{"formula": "polar-oriented GaN with SiO2 overlayers", "case": "O atom (bonded to 1 H at 1.03 Å, 1 Si at 1.65 Å and 1 Ga at 1.94 Å; bonded to the added H; 1.8 Å into the amorphous SiO2 from the interface at the N face (000-1) of GaN) at interstitial H (charge +1; 2.4 Å into the amorphous SiO2 from the interface at the N face (000-1) of GaN) in a stack", "xc": "r²SCAN ΔSCF on HSE06 geometries", "remark": "atoms' shifts narrowly missed their lab check; one small model of the interface", "ΔBE (O 1s, same atom, with defect minus without) [eV]": 3.10}
{"formula": "Al2O3 on (0001) Al0.25Ga0.75N", "case": "O atom (bonded to 3 Al at 1.78 to 1.86 Å; 5.3 Å from the defect's centre; 3.4 Å into the amorphous Al2O3 from the interface at the Ga face (0001) of Al0.25Ga0.75N) at an O vacancy (charge 0; 4.8 Å into the amorphous Al2O3 from the interface at the Ga face (0001) of Al0.25Ga0.75N) in a stack", "xc": "PBEsol ΔSCF on HSE06 geometries", "remark": "atoms' shifts narrowly missed their lab check; one small model of the interface; the glass has partly ordered; atoms move off their sites", "ΔBE (O 1s, same atom, with defect minus without) [eV]": 0.16, "initial-state contribution to the O 1s core-level shift relative to the same atom without the defect [eV]": 0.06, "final-state contribution to the O 1s core-level shift relative to the same atom without the defect [eV]": 0.10}
{"formula": "InGaZnO4 with an amorphous structure", "case": "O atom (neighbours Ga at 1.91 Å (which has 5 O), In at 2.16 Å (5 O), In at 2.17 Å (5 O), In at 2.22 Å (6 O)), quenched structure 4, no defects", "xc": "LAK ΔSCF on r²SCAN geometries", "remark": "not checked against measurements; a learned potential made the glass", "O 1s core-level binding energy shift relative to the O average in the defect-free film [eV]": 0.15}
{"formula": "bare cubic TaN(100), distorted", "case": "O atom (bonded to C; one of 2 alike) of intact adsorbed Mo(CO)6, coverage 0.65 per nm²", "xc": "PBEsol ΔSCF on r²SCAN+rVV10 geometries", "remark": "not checked against measurements; the thin slab distorts; the surface is metastable, as it has a lower form; the slab is probably too thin, so it may be 0.4 eV off; a charge-transfer final state, so the main line may lie higher", "O 1s binding energy plus the adsorbate-free surface's work function, minus the 1s binding energy of O bonded to C in gaseous hexacarbonylmolybdenum [eV]": -3.41}
{"formula": "a-Al2O3 on a-InGaZn4O7", "case": "O atom (bonded to 1 Al at 1.84 Å, 1 Zn at 2.04 Å and 2 In at 2.23 to 2.49 Å; 3.9 Å from the defect's centre; 0.2 Å into the amorphous InGaZn4O7 from the interface) at an O vacancy with added 2 F (charge 0; 0.9 Å into the amorphous Al2O3 from the interface) in a stack", "xc": "r²SCAN ΔSCF on HSE06 geometries", "remark": "atoms' shifts narrowly missed their lab check; one small model of the interface", "E_B − ⟨E_B⟩ for O 1s (average taken inside the amorphous InGaZn4O7 without the defect) [eV]": 0.38}
{"formula": "amorphous InGaZnO_x (In/Ga/Zn molar ratio 2/2/1)", "case": "O atom (of a hydroxyl; neighbours Zn at 1.99 Å (which has 4 O), In at 2.12 Å (6 O), In at 2.55 Å (6 O); H at 0.985 Å; 0.98 Å from the defect) at interstitial H (charge +1; as a hydroxyl; nearest metals Zn at 2.5 Å, Zn at 2.7 Å, Ga at 2.8 Å, In at 2.8 Å and In at 2.9 Å)", "xc": "LAK ΔSCF on r²SCAN geometries", "remark": "a learned potential made the glass; without the cell's charged background, about 0.2 eV higher per unit of positive charge", "O 1s core-level binding energy shift relative to the O average in the defect-free film [eV]": 1.38}
{"formula": "amorphous In-Zn oxide (In:Zn = 2:1)", "case": "O atom (neighbours In at 2.05 Å (which has 4 O), In at 2.07 Å (4 O), In at 2.14 Å (6 O); 2.45 Å from the defect) at an O vacancy holding one H (charge +1; as H on metal; the missing O was bonded to 2 In and 2 Zn; nearest metals In at 2.1 Å, Zn at 2.2 Å, Zn at 2.6 Å, In at 2.6 Å and Zn at 3.3 Å)", "xc": "r²SCAN ΔSCF", "remark": "not checked against measurements; a learned potential made the glass; without the cell's charged background, about 0.2 eV higher per unit of positive charge", "O 1s core-level binding energy shift relative to the O average in the defect-free film [eV]": 0.31}
{"formula": "SiO2/Si0.75Ge0.25(001) strained to Si", "case": "O atom (bonded to 2 Si at 1.61 Å with an angle of 149°; 3.2 Å from the defect's centre; 0.8 Å into the amorphous SiO2 from the interface) at a Si dangling bond (backed by two Si and one Ge, a model of the Pb1 centre) (charge 0; spin moment 1 μB; 1.0 Å into the Si0.75Ge0.25 from the interface) in a stack", "xc": "PBEsol ΔSCF on HSE06 geometries", "remark": "atoms' shifts narrowly missed their lab check; one small model of the interface; the alloy is an ordered stand-in; the mean of any spin-split line", "ΔBE (O 1s, same atom, with defect minus without) [eV]": -0.08}
{"formula": "bare Ru(0001)", "case": "O atom (bonded to 3 Ru of the surface; one of 2 alike) of reacted O2 (split into 2 × O (on Ru)), coverage 0.99 per nm²", "xc": "r²SCAN ΔSCF on r²SCAN+rVV10 geometries", "remark": "not checked against measurements; other products may be lower", "XPS chemical shift of O 1s vs. O bonded to 2 H in H2O(g) (adsorbate-free surface work function added) [eV]": -4.70, "initial-state O 1s binding energy shift (vs. O bound to 2 H in gaseous H2O, work function of the adsorbate-free surface added) [eV]": 1.80, "relaxation contribution to the O 1s chemical shift relative to O bonded to 2 H in the free H2O molecule, after addition of the adsorbate-free substrate's work function [eV]": -6.50}
{"formula": "model structure 2 for the SiO2-on-Si(001) system", "case": "O atom (bonded to 2 Si at 1.62 to 1.64 Å with an angle of 137°; 2.7 Å from the defect's centre; 0.6 Å into the amorphous SiO2 from the interface) at interstitial H (charge +1; 1.9 Å into the Si from the interface) in a stack", "xc": "PBEsol ΔSCF on HSE06 geometries", "remark": "atoms' shifts narrowly missed their lab check; one small model of the interface", "E_B − ⟨E_B⟩ for O 1s (average taken inside the amorphous SiO2 without the defect) [eV]": -0.09, "O 1s initial-state shift with respect to the average binding energy in the interior of the amorphous SiO2 without the defect [eV]": 1.00, "final-state relaxation component of the oxygen 1s photoemission shift from the average line inside the amorphous SiO2 before the defect is introduced [eV]": -1.09}
{"formula": "amorphous In-Ga-O with In:Ga = 3:1", "case": "O atom (of a hydroxyl; neighbours In at 2.25 Å (which has 6 O), Ga at 2.28 Å (5 O), In at 2.29 Å (4 O); H at 1.003 Å; 1.0 Å from the defect) at interstitial H (charge -1; as a hydroxyl; nearest metals In at 2.6 Å, In at 2.6 Å, In at 2.7 Å, Ga at 2.8 Å and Ga at 2.9 Å)", "xc": "HSE06 ΔSCF on r²SCAN geometries", "remark": "a learned potential made the glass; it may ionize in a larger cell; metals trap two of the electrons, and in HSE06 such forms are almost never as stable as charge +1; without the cell's charged background, about 0.2 eV higher per unit of positive charge", "O 1s core-level binding energy shift relative to the O average in the defect-free film [eV]": 0.78}
{"formula": "rocksalt MgO", "case": "(V_Mg–H_i) defect complex, charge -1, atom: O with 5 Mg at 1.99 to 2.05 Å, 2.2 Å from the defect", "xc": "HSE06 ΔSCF on r²SCAN geometries", "remark": "such values missed their lab check", "O 1s XPS chemical shift relative to the defect-free host [eV]": -1.13}
{"formula": "TiN(001)/m-ZrO2(010)/TiN(001) (+5.5 O/nm²)", "case": "O atom (bonded to 1 Ti at 1.85 Å and 2 Zr at 2.11 to 2.29 Å; 1.1 Å from the defect's centre; 2.0 Å into the monoclinic ZrO2(010) from the electrode's outer plane) at an O vacancy (2.0 Å into the monoclinic ZrO2(010) from the electrode's outer plane) in a stack", "xc": "PBEsol ΔSCF on r²SCAN geometries", "remark": "atoms' shifts narrowly missed their lab check; one small model of the interface; includes a wider rearrangement of the stack; atoms move off their sites; the defect has rebonded away from its first site", "ΔBE (O 1s, same atom, with defect minus without) [eV]": 0.19, "initial-state contribution to the O 1s core-level shift relative to the same atom without the defect [eV]": 0.26, "final-state contribution to the O 1s core-level shift relative to the same atom without the defect [eV]": -0.07}
{"formula": "a-HfO2 on a-In3GaZn2O8", "case": "O atom (bonded to 1 H at 0.97 Å, 2 Hf at 2.17 to 2.27 Å and 1 Zn at 2.22 Å; bonded to the added H; 1.2 Å into the amorphous HfO2 from the interface) at an O vacancy with added H (charge +1; 0.4 Å into the amorphous HfO2 from the interface) in a stack", "xc": "PBEsol ΔSCF on HSE06 geometries", "remark": "atoms' shifts narrowly missed their lab check; one small model of the interface; atoms move off their sites; the passivant doesn't stay bonded at the defect; includes this model's interface dipole", "E_B − ⟨E_B⟩ for O 1s (average taken inside the amorphous In3GaZn2O8 without the defect) [eV]": 1.14, "O 1s initial-state shift with respect to the average binding energy in the interior of the amorphous In3GaZn2O8 without the defect [eV]": 0.38, "final-state relaxation component of the oxygen 1s photoemission shift from the average line inside the amorphous In3GaZn2O8 before the defect is introduced [eV]": 0.76}
{"formula": "α-cristobalite SiO2(101) with 4.9 single silanols per nm²", "case": "O atom (in C4H9Cl2HfO; bonded to C and Hf; accepting an H bond from O) of the adsorbed product of the step O-HfCl3* + tBuOH → O-HfCl2(OtBu)* + HCl (earlier: HfCl4 binds at O-H and loses Cl as HCl), coverage 0.61 per nm²", "xc": "r²SCAN ΔSCF on r²SCAN+rVV10 geometries", "remark": "not checked against measurements; the product may have lower forms", "core-level O 1s binding-energy shift (relative to O bonded to H and C in gaseous tBuOH) [eV]": -1.37, "initial-state part of the O 1s shift (relative to O bonded to H and C in gaseous tBuOH) [eV]": 0.70, "final-state (screening) part of the O 1s shift (relative to O bonded to H and C in gaseous tBuOH) [eV]": -2.07}
{"formula": "amorphous InGaZnO_x (In/Ga/Zn molar ratio 1/3/6)", "case": "O atom (neighbours Ga at 1.82 Å (which has 4 O), Zn at 1.98 Å (4 O), Zn at 2.16 Å (4 O), Zn at 2.19 Å (5 O); 2.8 Å from the defect) at an O vacancy holding one H (charge +1; as H on metal; the missing O was bonded to 2 Ga and 2 Zn; nearest metals Ga at 1.9 Å, Zn at 2.1 Å, Zn at 2.5 Å, Ga at 3.0 Å and Zn at 3.1 Å)", "xc": "HSE06 ΔSCF on r²SCAN geometries", "remark": "not checked against measurements; a learned potential made the glass; without the cell's charged background, about 0.2 eV higher per unit of positive charge", "O 1s core-level binding energy shift relative to the O average in the defect-free film [eV]": -0.23}